crystal	symmetry	case	functional	remark	result
Al(111) with no preadsorbed species	-	band of the antisymmetric deformation of CH3 bonded to N (4 modes per cell) at the reacting site before the step SiMe3* → SiMe2* + Me* (earlier: SiMe3(NMe2) dissociates at its bond to NMe2), A_cell = 1.1 nm²	PBEsol	such values missed their lab check in r2SCAN+rVV10	harmonic freq. (intensity-weighted avg.) 1407 cm⁻¹
hydroxylated (11̄02)-oriented α-Al₂O₃ slab with 4.1 singly coordinated and 4.1 bridging OH groups per nm²	-	surface Al atom (bonded to 5 O, and to Cl of the adsorbate; 1.6 Å below the adsorbate-free surface's top heavy atom) beside reacted SiH2Cl2 (split into ClH2Si (on O) and Cl (on Al)), θ = 0.82 nm⁻²	HSE06 ΔSCF on r²SCAN+rVV10 geometries	its lab check passed, but had no case like this; its calibration, in a metal, may not carry over; other products may be lower	EB(Al 2p3/2) (adsorbate-free surface E_vac = 0, calibrated to one experimental line) 79.24 eV
β-gallium(III) oxide	C2/m, #12	F–Ge complex (F_O–Ge_Ga), net charge 0, O and Ga sites with O–Ga bond lengths of 1.84–1.94 Å (×3) and 1.84–1.87 Å (×4) respectively	r2SCAN	-	Q_Ga (Bader, single atom at r = 1.9 Å from the defect centre) 1.82 e; Q_O (Bader, single atom at r = 2.4 Å from the defect centre) -1.29 e; Q_O (Bader, single atom at r = 2.5 Å from the defect centre) -1.31 e; Q_Ga (Bader, single atom at r = 2.7 Å from the defect centre) 2.00 e; Q_O (Bader, single atom at r = 2.7 Å from the defect centre) -1.30 e; Q_O (Bader, single atom at r = 2.8 Å from the defect centre) -1.29 e
AlN(101̄0) with coadsorbed OH (one on each surface Al) and H (one on each surface N)	-	etch step *Al + *OH + HF(g) + H2O(g) → *Al-F + H2O(g) + H2O(g) (HF turning OH into H2O, with H2O as the proton's relay), 0.93 nm² slab model	r²SCAN+rVV10	the surface is metastable, as it has a lower form	Al-F distance at the transition state (a bond that the reaction forms) 2.56 Å; transition-state O-H distance, shorter of the two bonds made 1.14 Å; transition-state O-H distance, longer of the two bonds made 1.20 Å; scissile F–H bond length in the transition structure 1.20 Å; scissile O–H bond length in the transition structure 1.21 Å; scissile O–Al bond length in the transition structure 1.81 Å
α-cristobalite SiO₂(101) with 4.9 Q³ silanols/nm²	-	O atom (in C4H11HfO2; bonded to C and Hf; one of 2 alike) of the adsorbed product of the step O-Hf(OEt)3* → O-HfH(OEt)2* + MeCH=O (earlier: Hf(OEt)4 monomer binds at O-H and loses OEt as EtOH), θ = 0.61 nm⁻²	PBEsol ΔSCF on r²SCAN+rVV10 geometries	not checked against measurements; the product may have lower forms	core-level O 1s binding-energy shift (relative to O bonded to C and Hf in gaseous Hf(OEt)4, a mean over 4 such atoms) 0.23 eV
zircon-type ZrSiO₄	-	Al–H complex (Al_Si–Hᵢ), charge 0, atom: O with 1 Al at 1.71 Å and 2 Zr at 2.04 to 2.21 Å, 1.7 Å from the defect	HSE06 ΔSCF on r²SCAN geometries	such values missed their lab check	ΔEB(O 1s) relative to the perfect crystal -0.81 eV
W2C	P-31m	dissolved Cr, rich limits set by the pure elements or spontaneous vacancies, ignoring other compounds	RPBE on r²SCAN geometries	the same calculation in r2SCAN missed its lab check	activation energy for W-vacancy-mediated diffusion at equilibrium under W-rich conditions, referenced to the most stable site 3.75 eV; C-rich equilibrium activation enthalpy of diffusion via V_W, with its most stable site as the zero of energy 3.70 eV
clean TiN(100)	-	reaction SiH2(NEt2)2 → SiH2(NEt2)* + NEt2* (dissociative adsorption), lateral cell area of 1.16 nm²	r²SCAN+rVV10	its electronic state is in doubt	ΔZPE_ads before reaction 0.06 eV; change in the product's energy relative to the separated reactants on including ZPE -0.03 eV